Calculated properties

According to DFT (LDA), CaMg6Sc in P-6m2 has a computed band gap of 0.00 eV.
According to DFT (PBEsol), WC-type NbN in P-6m2 (+4.5% shear strain between [11-20] and [1-100]) has a computed band gap of 0.00 eV. In the lab, unstrained NbN (δ, cubic, Fm-3m) shows a band gap of 0 eV (a metal, no gap).
At the DFT (r2SCAN) level, tetragonal ordered Ge$_{0.25}$Si$_{0.75}$ in P$\bar{4}$m2, #115 shows a V/N of 20.7 Å³/atom.
At the DFT (r2SCAN) level, Sc2MnAuC in P4/mmm (at 6 GPa) (remark: not the ground state) shows a ΔV/V$_{0}$ of -4.505 %.
According to hybrid DFT (HSE06), tetragonal MgZnSSe in P$\bar{4}$m2, #115 (+3% (001) biaxial strain) has a computed band gap of 3.07 eV.
According to PET-OMat-S (machine-learned potential), monoclinic PbGeSn$_{2}$S$_{3}$Se in Pm, #6 has a V/N of 26.1 Å³/atom.
According to optB88-vdW, tetragonal NbFe$_{2}$ in I4/mmm, #139 has a V/N of 13.6 Å³/atom.
At the SevenNet-0 (machine-learned potential) level, tetragonal NbV$_{3}$Pt$_{6}$Zn$_{2}$ in I4mm, #107 shows a highest Γ-point phonon frequency of the simulation cell of 213.7 cm^-1 and an alloy formation enthalpy from the P4/mmm parent compounds V$_{2}$Pt$_{3}$Zn and Nb$_{2}$Pt$_{3}$Zn of 6.264 meV per atom.